1. Zn4Pt4Gd3 (space group Immm, no. 71), (015)-oriented surface: r2SCAN surface energy 1.27 J/m²
2. Hf3GaN2 (space group P6_3/mmc, no. 194), (10-12)-oriented surface: r2SCAN+rVV10 surface energy 2.25 J/m²
3. CaSb2S2F4 (space group I4/mmm), (101) surface: r2SCAN (remark: perhaps lowered by a distortion) surface energy 0.30 J/m²
4. WUC2 (space group Pnma, no. 62), (102)-oriented surface: r2SCAN surface energy 2.51 J/m²
5. perovskite InBiO3 (space group Pna2_1, no. 33), (001)-oriented surface: r2SCAN (remark: may be polar) surface energy 0.90 J/m²
6. MnCa2Ge2O7 (space group P-42_1m, no. 113), (101)-oriented surface: r2SCAN surface energy 0.76 J/m²
7. Mn2Ba3O8 (space group R-3m, no. 166), (10-11)-oriented surface: r2SCAN+rVV10 surface energy 0.83 J/m²
8. defect chalcopyrite In2CdTe4, (103)-oriented surface: r2SCAN surface energy 0.39 J/m²
9. Ni2MgSb (space group P6_3/mmc, no. 194), (10-13)-oriented surface, nonmagnetic calculation: r2SCAN surface energy 1.20 J/m²
10. YGeTe3 (space group P2_1/m, no. 11), (001)-oriented surface: r2SCAN+rVV10 surface energy 0.16 J/m²
11. CaSr2TeO6 (space group P2_1/c, no. 14), (11-1)-oriented surface: r2SCAN surface energy 1.25 J/m²
12. Hf5Si4 (space group P41212), (110) surface: r2SCAN surface energy 1.97 J/m²
13. MnHf3N (space group Cmcm, no. 63), (001)-oriented surface: r2SCAN surface energy 1.95 J/m²
14. GaRhU (space group P-62m, no. 189), (10-10)-oriented surface: r2SCAN surface energy 1.46 J/m²
15. Ca2PI (space group R-3m, no. 166), (10-14)-oriented surface: r2SCAN+rVV10 surface energy 0.55 J/m²
16. Zr2MoIn (space group P4/mmm), (001) surface: r2SCAN surface energy 1.47 J/m²
17. Fe8MnHf3 (space group P3m1, no. 156), (01-11)-oriented surface: r2SCAN surface energy 2.61 J/m²
18. Mo7W (space group Im-3m, no. 229), (321)-oriented surface: r2SCAN surface energy 3.31 J/m²
19. InHg2AgS4 (space group I-42m, no. 121), (101)-oriented surface: r2SCAN surface energy 0.29 J/m²
20. SrAl4 (space group I4/mmm), (112) surface: r2SCAN+rVV10 surface energy 0.91 J/m²
21. Heusler MnRh2Ge, (110)-oriented surface: r2SCAN surface energy 1.54 J/m²
22. Al12Si (space group Im-3), (301) surface: r2SCAN surface energy 0.91 J/m²
23. IrNi2V (space group I-4m2, no. 119), (001)-oriented surface, nonmagnetic calculation: r2SCAN surface energy 2.94 J/m²
24. InAu2Mg7 (space group I4/mmm, no. 139), (102)-oriented surface: r2SCAN surface energy 0.85 J/m²
25. Sc5GeSe5 (space group C2/m), (001) surface: r2SCAN surface energy 0.72 J/m²
26. ReHf15O32 (space group Cm, no. 8), (100)-oriented surface: r2SCAN surface energy 1.26 J/m²
27. CuSc3Ge3 (space group C2/m, no. 12), (001)-oriented surface: r2SCAN+rVV10 surface energy 1.44 J/m²
28. Al4Ba (space group I4/mmm, no. 139), (112)-oriented surface: r2SCAN surface energy 0.78 J/m²
29. Sn2MnSr2O8 (space group C2/m, no. 12), (42-1)-oriented surface: r2SCAN+U surface energy 1.01 J/m²
30. In2Ti2C (space group P-3m1, no. 164), (0001)-oriented surface: r2SCAN surface energy 0.50 J/m²
31. orthorhombic Bi2SiO5 (space group Cmc2_1, no. 36), (010)-oriented surface: r2SCAN surface energy 0.70 J/m²
32. PdNiCa3 (space group P2_1/m, no. 11), (101)-oriented surface, nonmagnetic calculation: r2SCAN surface energy 0.64 J/m²